DFT results

harmonic transition-state theory on optB88-vdW//rev-vdW-DF2 gives the reaction CoCp(CO)2* → Co(cyclo[CCHCHCHCH])(CO)2* + H* on Co/Si-terminated CoSi(100) precovered with 6.4 Cl per nm² (1.56 nm² cell) (remark: the same calculation in rev-vdW-DF2 missed its lab check on clean surfaces' barriers; any barrier to entering the layer is left out; may be too fast, as any rise to the separated fragments isn't counted) a log10 of the reaction probability per collision from the gas (300 °C, if the layer doesn't block it) of -1.4. r²SCAN gives Bi-doped Si3Ge (P-4m2, 3.12% of Ge sites substituted, 3.8×10²⁰ cm⁻³) (neutral dopants arranged periodically in an ordered alloy, fixed undoped r2SCAN cell, without spin-orbit interaction) (remark: not checked against measurements) a number of free electrons per dopant of 1. HSE06-D3(BJ)//r2SCAN+rVV10 predicts that the reaction O-H* + Ga(NMe2)3 → O-Ga(NMe2)2* + HNMe2 (first ligand exchange) on hydroxylated α-Al2O3(0001), with 15.3 bridging OH per nm² (simulation box cross-sectional area: 1.37 nm2) has a calculated gap of the thin slab with its surface states (before the step) of 5.65 eV, a highest occupied level of the slab (before the step, relative to vacuum) of -6.32 eV, a lowest unoccupied level of the slab (before the step, relative to vacuum) of -0.68 eV and a calculated gap of the thin slab with its surface states (at the transition state) of 3.95 eV. optB88-vdW//rev-vdW-DF2 gives the decomposition of SiH2Cl2* to SiHCl2* + H* over silicon-terminated Mo3Si(110) with preadsorbed chlorine (8.9 atoms/nm²) (slab area 1.35 × 10⁻¹⁴ cm² per cell) (remark: not checked against measurements; it may split as it lands; the layer rearranges into a higher form than its reference, and a lower one may exist) a reaction energy (each species adsorbed separately) of 1.07 eV. DD-PBE0 on HSE06 geometries predicts that a gallium substitutional on phosphorus in zinc-blende InP [F-43m, #216] (charge +3, spin 1/2, about Cs symmetry, nucleus: In with 4 P at 2.54 to 2.58 Å, 6.51 Å from the atom with the most spin, mean of 2 alike) (remark: this charge is never the stable one; the isotropic part lacks core polarization) has an isotropic ¹¹⁵In hyperfine coupling a of 15.5 MHz and an axial ¹¹⁵In hyperfine coupling b (A∥ = a + 2b) of 4.38 MHz. HSE06 predicts that Cu on La's site in hexagonal La2O3 [P-3m1] (charge -1, spin 1/2, about Cs symmetry, nucleus: O with 1 Cu at 2.05 Å and 3 La at 2.35 to 2.38 Å, 2.05 Å from the atom with the most spin) has a principal ¹⁷O hyperfine value (smallest in size) of -28.0 MHz, a principal ¹⁷O hyperfine value (middle in size) of -28.1 MHz, a principal ¹⁷O hyperfine value (largest in size) of -72.2 MHz and a core-polarization part of the isotropic ¹⁷O hyperfine coupling of 11.9 MHz. PBEsol on HSE06 geometries predicts that a tungsten substitutional on indium in InGaZnO4 [P2/m, #10] (Ga and Zn ordered in rows, charge +2, spin 1/2, on the In site with 6 O at a mean 2.19 Å, about Ci symmetry, nucleus: In with 6 O at 2.13 to 2.29 Å, 3.35 Å from the atom with the most spin, mean of 2 alike) (remark: sensitive to the k-mesh; the isotropic part lacks core polarization) has an isotropic ¹¹⁵In hyperfine coupling a of 690 MHz and an axial ¹¹⁵In hyperfine coupling b (A∥ = a + 2b) of 5.59 MHz. r2SCAN+rVV10 gives the band of the wag of NH2 bonded to Hf and Si (mixed with the Si-N stretch of NH2 bonded to Hf and Si; the 4th highest in wavenumber of 4 such; one mode per cell) at the reacting site after the step N-H* + HfI4 → N-HfI3* + HI on β-Si3N4(0001) covered with NH2 (6.0 nm⁻²) and NH (6.0 nm⁻²) (computational cell 1.5 nm² in area) (remark: the product may have lower forms; less sure, as it couples to atoms that were held) a share of the named motion in the band of 29 %.